Simulation summary

| Compound | Symmetry | Case | Functional | Effective mass of electrons [m₀] |
|---|---|---|---|---|
| tetragonal Ca2Lu2O5 | P4/mmm, No. 123 | - | DFT-HSE06 | 0.39 |
| triclinic C15H15N3O2 | P-1, No. 2 | at a pressure of 2 GPa | PBEsol+D3(BJ) | 2.41 |
| orthorhombic Br | Cmce, No. 64 | at a pressure of 2 GPa | DFT (LDA) | 0.70 |
| SrSnTeO6 | P312 | - | DFT-PBEsol | 0.42 |